DFT results

| Crystal | Symmetry | System | Theory | Remark | Result |
|---|---|---|---|---|---|
| reaction Al(C2H5)2(Cp)* → Al(C2H5)2* + (Cp)* on Al-terminated Ni2Al3(10-11) | - | - | harmonic transition-state theory on rev-vdW-DF2 | this method missed its lab check on barriers; the barrier may be too low, as DFT didn't follow the whole path | log10 of the reverse rate constant in s⁻¹ at 300 °C, per site at unit coverages 5.5; log10 of the reactive sticking coefficient at 300 °C 0.0 |
| alpha-quartz GeO2 | - | B substituting for Ge (BGe), charge -1, C2 symmetry, atom: the defect's B, with 4 O as neighbours | r2SCAN | - | largest eigenvalue of the on-site force-constant matrix (all other atoms held fixed) 28.5 eV/Å²; intermediate principal value of the onsite force-constant tensor Φii (all other atoms clamped) 24.6 eV/Å²; minimum principal value of the onsite force-constant tensor Φii (all other atoms clamped) 24.4 eV/Å² |
| NiSi | Pnma, #62 | Cd_i diffusion, axes b < a < c | r2SCAN | not checked against measurements | migration barrier Em (∥ [010]) 2.15 eV; barrier to long-range 3D migration 2.54 eV; transition-state solution energy of Cd, highest saddle, vs. elemental bulk Cd 5.71 eV |
| initially bare amorphous Al2O3, after replacing 0.9 O per nm² by S | - | reaction O(surface) + 1/2 S2(g) → S(surface) + 1/2 O2(g), 1.11 nm² cell | rev-vdW-DF2//r2SCAN+rVV10 | not checked against measurements; one patch of a glass that a learned potential made | average reaction energy from zero to this coverage 1.87 eV |
| ZB AsGa | - | Cu substituting for Ga (CuGa), net spin 2 μB at charge 0 and 1 μB at charge -1 | r2SCAN | depends on the cell's size; such values missed their lab check | emission FWHM at 0 K for electron capture in charge state 0 0.08 eV; PL band width W(0 K) for hole capture by the -1 state 0.07 eV |
| the gas-phase ligand exchange YCl3 + SiH2I2 → YCl2I + SiH2ClI | - | - | ωB97M-V//ωB97X-D3(BJ) | not checked against measurements | ΔHr(T = 298 K) -6.2 kJ mol⁻¹; ΔrG(100 °C, 1 bar) -11.0 kJ mol⁻¹; ΔrG(200 °C, 1 bar) -12.3 kJ mol⁻¹; ΔrG(300 °C, 1 bar) -13.6 kJ mol⁻¹; ΔrG(400 °C, 1 bar) -14.8 kJ mol⁻¹ |
| 3C-SiC | F-43m | Ca on C's site, charge +2, Ca relaxed off the site, no free-carrier scattering, 1e20 defects/cm³ | HSE06 (partly with r2SCAN force constants) + T-matrix and Boltzmann transport | the same calculation in r2SCAN missed its lab check on dopants that give free carriers; the defect's scattering is probably a little low; may not be converged in the phonon mesh; from a small supercell, whose images affect the defect strongly | 200 K lattice thermal conductivity 256 W/(m·K); 400 K lattice thermal conductivity 152 W/(m·K); 600 K lattice thermal conductivity 112 W/(m·K) |
| zinc-blende AlAs | - | He_i diffusion, path: the lowest for long-range travel, charge 0 | r2SCAN | not checked against measurements | migration energy 0.74 eV; migration volume (positive if pressure raises the barrier) 2.8 Å^3; strain derivative of the migration barrier for biaxial strain in the (001) plane (tensile positive) -14 meV/%; minimum strain derivative of the migration barrier over orientations, uniaxial stress along [110] (tensile strain positive) -25 meV/%; (∂Em/∂ε)_max over orientations, uniaxial stress along [110], tension positive 11 meV/% |